r2SCAN meta-GGA predicts that the (Mg_Si + F_i) complex in 4H-SiC (4H host, defect with charge 0 and Cs point-group symmetry) has a bond length F-C (at the defect) of 1.453 Å, a bond length Mg-F (at the defect) of 1.778 Å and a net spin moment of 1 μB. r2SCAN+rVV10 predicts that an F atom (bonded to C; one of 3 alike) of intact adsorbed CF3COOH on pristine p(2×2)-reconstructed Ge(100) with buckled dimers (adsorbed at an areal density of 0.78/nm²) has a bond length F-C of 1.34 Å and a height above the adsorbate-free surface's top heavy atom of 2.5 Å. r2SCAN+rVV10 predicts that an F atom (bonded to C; one of 2 alike) of intact adsorbed CF2 on pristine Cu(111) (adsorbed at an areal density of 1.14/nm²) has a bond length F-C of 1.34 Å and a height above the adsorbate-free surface's top heavy atom of 2.5 Å. r2SCAN+rVV10 gives an F atom (in CHF2; bonded to C; one of 2 alike) of reacted CF2 (turned into CHF2 (with H from the slab, on C)) on α-cristobalite SiO2(101) slab with 4.9 Si-bound CH3 per nm² of surface (adsorbed at an areal density of 0.61/nm²) (remark: other products may be lower) a bond length F-C of 1.37 Å and a height above the adsorbate-free surface's top heavy atom of 1.7 Å.